DFT results

Crystal & Symmetry & Theory & Result \\
\hline
Ni14RhAu & Amm2 & r2SCAN & nickel 3d occupation number per atom 8.8; occupied Ni 3d band center relative to the Fermi level -2.25 eV; rhodium 4d occupation number per atom 8.4; occupied Rh 4d band center relative to the Fermi level -2.98 eV; gold 5d occupation number per atom 9.6; occupied Au 5d band center relative to the Fermi level -5.86 eV \\
Na3Ce2VSe6 & C2/m & r2SCAN+rVV10 & cerium 5d occupation number per atom 2.0; cerium 4f occupation number per atom 1.2; occupied Ce 4f band center relative to the Fermi level -0.57 eV; vanadium 3d occupation number per atom 3.7; occupied V 3d band center relative to the Fermi level -0.91 eV; selenium 4p occupation number per atom 4.8 \\
Zr4IrAu & P4/mmm & r2SCAN & zirconium 4d occupation number per atom 3.0; occupied Zr 4d band center relative to the Fermi level -1.83 eV; iridium 5d occupation number per atom 8.0; occupied Ir 5d band center relative to the Fermi level -3.29 eV; gold 5d occupation number per atom 9.5; occupied Au 5d band center relative to the Fermi level -5.22 eV \\
Ba(OH)Cl·2H2O & P4/nmm & r2SCAN+rVV10 & chlorine 3p occupation number per atom 5.8; centre of gravity of the occupied Cl 3p states with respect to the top of the valence band -1.32 eV \\
Ni3Pd3Sn2 & Pmmm & r2SCAN & nickel 3d occupation number per atom 8.9; occupied Ni 3d band center relative to the Fermi level -1.32 eV; palladium 4d occupation number per atom 9.3; occupied Pd 4d band center relative to the Fermi level -3.24 eV; tin 5s occupation number per atom 1.4; occupied Sn 5s band center relative to the Fermi level -7.95 eV \\
NiGa2Cl8 & C2/c & r2SCAN+U+rVV10 & nickel 3d occupation number per atom 8.3; centre of gravity of the occupied Ni 3d states with respect to the top of the valence band -3.02 eV; gallium 4s occupation number per atom 0.9; centre of gravity of the occupied Ga 4s states with respect to the top of the valence band -7.77 eV; gallium 4p occupation number per atom 1.5; chlorine 3p occupation number per atom 5.4 \\
K2CaMgBi2 & P-4m2 & r2SCAN+rVV10 & potassium 3p occupation number per atom 6.0; centre of gravity of the occupied K 3p states with respect to the top of the valence band -14.45 eV; bismuth 6s occupation number per atom 1.8; centre of gravity of the occupied Bi 6s states with respect to the top of the valence band -9.50 eV; bismuth 6p occupation number per atom 4.8; centre of gravity of the occupied Bi 6p states with respect to the top of the valence band -0.84 eV \\
CoNiB2 & Amm2 & r2SCAN & cobalt 3d occupation number per atom 7.8; occupied Co 3d band center relative to the Fermi level -2.60 eV; nickel 3d occupation number per atom 8.7; occupied Ni 3d band center relative to the Fermi level -3.10 eV; boron 2p occupation number per atom 2.7; occupied B 2p band center relative to the Fermi level -5.96 eV \\
Ba2MnTiO6 & R-3m & r2SCAN+U & oxygen 2p occupation number per atom 5.1; centre of gravity of the occupied O 2p states with respect to the top of the valence band -2.15 eV \\
Tl2SnCl6 & Fm-3m & r2SCAN+rVV10 & chlorine 3p occupation number per atom 5.4; centre of gravity of the occupied Cl 3p states with respect to the top of the valence band -1.38 eV \\
V3PdPt12 & P4/mmm & r2SCAN & vanadium 3d occupation number per atom 3.7; occupied V 3d band center relative to the Fermi level -2.29 eV; palladium 4d occupation number per atom 9.2; occupied Pd 4d band center relative to the Fermi level -2.64 eV; platinum 5d occupation number per atom 8.9; occupied Pt 5d band center relative to the Fermi level -3.78 eV \\
LaMgSn2 & P4/mmm & r2SCAN & tin 5p occupation number per atom 2.8; occupied Sn 5p band center relative to the Fermi level -2.34 eV \\
Li2TlPSe4 & I-42m & r2SCAN+rVV10 & thallium 6s occupation number per atom 1.9; centre of gravity of the occupied Tl 6s states with respect to the top of the valence band -4.15 eV; thallium 6p occupation number per atom 1.1; phosphorus 3p occupation number per atom 2.9; selenium 4p occupation number per atom 4.6; centre of gravity of the occupied Se 4p states with respect to the top of the valence band -2.43 eV \\
CaMgIn & P-62m & r2SCAN & indium 5s occupation number per atom 1.6; occupied In 5s band center relative to the Fermi level -5.36 eV; indium 5p occupation number per atom 3.6; occupied In 5p band center relative to the Fermi level -1.49 eV \\
LaIrAuSn2 & P21/m & r2SCAN & lanthanum 5d occupation number per atom 2.1; occupied La 5d band center relative to the Fermi level -2.34 eV; lanthanum 4f occupation number per atom 0.2; occupied La 4f band center relative to the Fermi level -1.64 eV; iridium 5d occupation number per atom 8.2; occupied Ir 5d band center relative to the Fermi level -2.51 eV \\
La2NiSi3 & Fmmm & r2SCAN & silicon 3p occupation number per atom 2.9; occupied Si 3p band center relative to the Fermi level -2.99 eV \\
Ru4Al3Si & P4/mmm & r2SCAN & ruthenium 4d occupation number per atom 7.6; occupied Ru 4d band center relative to the Fermi level -2.34 eV; aluminum 3p occupation number per atom 2.0; occupied Al 3p band center relative to the Fermi level -3.83 eV; silicon 3p occupation number per atom 2.5; occupied Si 3p band center relative to the Fermi level -4.69 eV \\
AgMnSnS4 & Imma & r2SCAN & tin 5p occupation number per atom 2.0; sulfur 3p occupation number per atom 4.7; centre of gravity of the occupied S 3p states with respect to the top of the valence band -3.15 eV \\
Na3PdAs3 & C2/m & r2SCAN & palladium 4d occupation number per atom 9.3; occupied Pd 4d band center relative to the Fermi level -3.03 eV; arsenic 4s occupation number per atom 1.7; occupied As 4s band center relative to the Fermi level -10.97 eV; arsenic 4p occupation number per atom 3.8; occupied As 4p band center relative to the Fermi level -3.02 eV \\
Zn3GaAl & P63mc & r2SCAN & zinc 3d occupation number per atom 10; occupied Zn 3d band center relative to the Fermi level -7.93 eV; gallium 4s occupation number per atom 1.3; occupied Ga 4s band center relative to the Fermi level -6.00 eV; gallium 4p occupation number per atom 2.5; occupied Ga 4p band center relative to the Fermi level -4.60 eV \\
LaYBi2 & R-3m & r2SCAN+rVV10 & bismuth 6p occupation number per atom 3.8; occupied Bi 6p band center relative to the Fermi level -1.99 eV \\
Tl3AlCr2Se6 & C2/m & r2SCAN & thallium 6s occupation number per atom 1.8; occupied Tl 6s band center relative to the Fermi level -5.67 eV; thallium 6p occupation number per atom 1.0; aluminum 3p occupation number per atom 1.8; chromium 3d occupation number per atom 4.7; occupied Cr 3d band center relative to the Fermi level -2.68 eV \\
Cs2KSmCl6 & Fm-3m & r2SCAN+rVV10 & cesium 5p occupation number per atom 6.0; centre of gravity of the occupied Cs 5p states with respect to the top of the valence band -6.08 eV; potassium 3p occupation number per atom 6.0; centre of gravity of the occupied K 3p states with respect to the top of the valence band -10.51 eV; samarium 5d occupation number per atom 1.7; chlorine 3p occupation number per atom 5.6 \\
Ba3Pd4Sn2 & C2/m & r2SCAN & tin 5p occupation number per atom 3.3; occupied Sn 5p band center relative to the Fermi level -2.32 eV \\